Computed values

GeTi3O8 (space group C2/m, No. 12), neutral germanium vacancy, 48 atoms/cell
functional: DFT-r2SCAN
mean radial displacement of the defect's first coordination shell (positive outward): 0.192 Å
largest displacement magnitude among host-lattice atoms: 0.240 Å

GaAlN2 (space group P3m1, No. 156), (11-20) surface plane, 4.7 Å thick
functional: DFT-PBEsol
average nearest-neighbor distance: 1.843 Å
separation of the film's two opposite outermost atomic planes: 3.240 Å
minimum atomic pair distance r_min: 1.801 Å